Calculations on phosphorus replacing boron in AlB2-type CrB2 (6.25% P) with HSE06 hybrid DFT yield a density of states within about 0.4 eV of the Fermi energy of 0.181 states/eV per atom, a spin polarisation in the vicinity of the Fermi level of 26.34 %, a total spin moment ms of the cell of 19.81 Bohr magnetons and a maximum atom-resolved spin moment of 2.568 Bohr magnetons.
With HSE06+D3(BJ), we obtain for a 2D form of Au2BrI [No. 101] (4 layers) (remark: doubtful) an ionisation energy of 3.86 eV.
With rVV10, we obtain for CoMgIn3 [No. 221] a calculated bandgap energy of 0.00 eV.
Calculations on a neutral Fe vacancy in SrFe2PAs [I4mm] (25-atom cell, from the pure elements) with HSE06 hybrid DFT (remark: doubtful: it includes the strain energy of another functional's geometry) yield a formation energy of 0.05 eV.
With GGA-PBEsol, we obtain for a (001) slab of orthorhombic CV2 (10.0 Å film) a surface energy γ of 3.53 J/m2.
Calculations on a neutral missing titanium atom (next to 4 Mo and 10 Ti) in Ti4Mo [No. 2] (30-atom cell, Ti-rich) with DFT-LDA (remark: doubtful: it includes the strain energy of another functional's geometry) yield a formation energy of 1.26 eV.
Calculations on chlorine replacing oxygen (site 3 of 5) in Pb2ScTaO6 [No. 25] (16.7% Cl) with HSE06 hybrid DFT (remark: doubtful: the moment doesn't fit the electron count, so bands are partly filled on this k-mesh) yield a calculated widest band gap in the vicinity of the Fermi level of 2.249 eV, a calculated electronic gap between occupied and empty levels of 0.000 eV, a total spin moment ms of the cell of 0.874 Bohr magnetons and a maximum atom-resolved spin moment of 0.163 Bohr magnetons.
With vdW-DF-cx, we obtain for gallium replacing gold in Ba2AuZn3 [No. 69] (1 in 4) a density of states within about 0.4 eV of the Fermi energy of 0.637 states/eV per atom.
With r2SCAN+D3(BJ), we obtain for zinc replacing indium (site 1 of 6) in In6AlP6As [No. 160] (1 in 18) (remark: doubtful) a substitution energy of 0.73 eV.
Calculations on a (100) slab of YRhBi2 [No. 129] (11.3 Å film) with GGA-PBEsol yield an E_vac − EF of 3.94 eV.
With GGA-PBEsol, we obtain for germanium replacing aluminum (4-fold site) in La2Ag4ZnAl3 [No. 21] (1 in 9) a density of states within about 0.4 eV of the Fermi energy of 0.626 states/eV per atom.
With HSEsol, we obtain for a (110) slab of Heusler Zr2TiAl (7.2 Å film) an E_vac − EF of 4.08 eV.
With HSE06 hybrid DFT, we obtain for MgC2O4 [No. 14] a calculated widest band gap in the vicinity of the Fermi level of 5.268 eV and a calculated electronic gap between occupied and empty levels of 5.268 eV.
Calculations on a (100) slab of Au4InSnSb2 [No. 139] (5.6 Å film) with MS-B86bl (remark: doubtful: it includes the strain energy of another functional's geometry) yield a surface energy γ of 0.41 J/m2.
With TASK, we obtain for a sheet of PtSSe an ionisation energy of 6.17 eV.
Calculations on a (10-10) slab of Zr3PtPd2Zn3 [No. 189] (6.2 Å film) with DFT-LDA (remark: doubtful: it includes the strain energy of another functional's geometry) yield a surface energy γ of 2.41 J/m2.
Calculations on a neutral missing phosphorus atom in CaPt7Sb2P2 [No. 139] (24-atom cell) with HSE06 hybrid DFT (remark: doubtful: the average over energy may be far from the value at the Fermi level itself, and can even change the other way) yield a density of states within about 0.4 eV of the Fermi energy of 0.251 states/eV per atom.
With r2SCAN meta-GGA, we obtain for indium replacing zinc in Zn2CdTe3 [No. 36] (8.33% In) a length of lattice vector a of 13.37 Å, a b-axis lattice constant of 7.733 Å, a cell length c of 7.275 Å, a mean dopant–neighbour distance over the 4 closest atoms of 2.887 Å and a relative variation of the volume per atom of 2.321 %.
Calculations on Sc6RhAs2 [P-62m] with GGA-PBEsol yield a mean atomic volume of 19.5 Å^3/atom.
Calculations on a (110) slab of Fr3IrF6 [No. 225] (6.8 Å film) with HSE12s (remark: doubtful: the cells may differ in a second way, such as a distortion that only some of them made, so their differences needn't come from the stated change) yield a calculated direct band gap of 3.255 eV.
Calculations on the (001) surface of IrSbP [P21/c] (11.5 Å film) with WC yield an E_vac − EF of 4.76 eV.
With MACE-MPA-0 (machine-learned potential), we obtain for Nb6CuP2 [P-62m] a Hill shear modulus of 64.80 GPa, a Hill Young's modulus EH of 175.7 GPa, an elastic stiffness coefficient c11 of 260.4 GPa, an elastic stiffness coefficient c12 of 155.6 GPa, an elastic stiffness coefficient c13 of 174.2 GPa and an elastic stiffness coefficient c33 of 312.7 GPa.
Calculations on Br substituting for S (site 1 of 4) in CdHgSSe [Cm] (1 in 8) with SOGGA (remark: doubtful: it includes the strain energy of another functional's geometry) yield a substitution energy of -0.02 eV.
With MS-PBEl, we obtain for TiNiAl5 [No. 123] a density of states within about 0.4 eV of the Fermi energy of 0.454 states/eV per atom.